At the PBE level, ordered Mg$_{0.25}$Zn$_{0.25}$Cd$_{0.5}$Te in Pmm2 (1 + 1 superlattice) shows a calculated band gap of 1.22 eV. At the PBEsol level, TaMo in Pm-3m (1 + 1 superlattice) shows a calculated band gap of 0.00 eV. According to mBJ, Al2LaSbO6 in P4/mmm (1 + 1 superlattice) has a calculated band gap of 3.56 eV. At the HSE06 level, ordered Hf$_{0.5}$Ti$_{0.5}$SeTe$_{0.5}$S$_{0.5}$ in P3m1 (1 + 1 superlattice) shows a calculated band gap of 0.00 eV.